Calculated properties

With PBEsol, we obtain for a (2 1 1)-oriented surface of TaNb6Sb (space group Pm-3, No. 200) a surface energy σ of 2.49 J/m^2. With r2SCAN, we obtain for a (1 1 2)-oriented surface of YMn2Ge2 (space group I4/mmm, No. 139) a vacuum work function of 4.18 eV. With HSE06, we obtain for Sr2Ac2O5 (space group Cmce, No. 64) a net magnetic moment μ of 0.00 μ_B/atom. Calculations on PtAg2S (space group Cmcm, No. 63) with r2SCAN yield an E_form of -0.15 eV per atom. With r2SCAN+rVV10, we obtain for the (11-20) surface of BiTeI (space group P3m1) a surface energy σ of 0.47 J/m^2. Calculations on Fe4Zn (space group Fmmm) with r2SCAN yield a lowest formation energy of an A_B + B_A antisite defect pair of 0.31 eV. Calculations on Sr3EuRhO6 (space group R-3c, No. 167) with r2SCAN yield a ρ of 6.42 g/cm³, an E_compound − E_competing phases of -50 meV per atom and an E_coh of 5.38 eV per atom. Calculations on a Cu interstitial defect (Cu_i) in MgMo2O7 (space group P2_1/c, No. 14) with r2SCAN, against HSE06's band edges yield a defect donor level below the conduction band edge of 0.83 eV and an energy separation between the deepest defect level and the nearest band edge of 1.60 eV.